* a-SiO$_2$ with 2.1 OSiMe3/nm² and 2.1 OH/nm², surface C atom (bonded to 3 H, and to C of the adsorbate; 1.2 Å above the adsorbate-free surface's top heavy atom) beside reacted acetone (turned into C4H9O (with CH3 from the slab, on Si)), coverage 0.69 per nm²: r²SCAN+rVV10 (remark: one small patch, and a learned potential made the glass; the surface is metastable, as it has a lower form; other products may be lower) d(C–H) 1.09 Å, d(C–C) to the adsorbate 1.52 Å
* pristine (001) facet of m-HfO$_2$, C atom (bonded to H, O and 2 C) of intact adsorbed iPrOH, coverage 0.95 per nm²: r²SCAN+rVV10 (remark: the surface is metastable, as it has a lower form; at best metastable, as a reacted form is lower; a bond of the surface opens) d(C–H) 1.09 Å, d(C–O) 1.48 Å, C-C bond distance 1.51 Å, height along the surface normal, measured from the adsorbate-free slab's topmost heavy atom 2.0 Å